Computed values

Within r2SCAN+U, monoclinic Hg4Ti6Ta4O25 in P2 is found to have a mass density of 7.61 g/cm³ and a decomposition energy (negative if stable) of 38 meV atom⁻¹.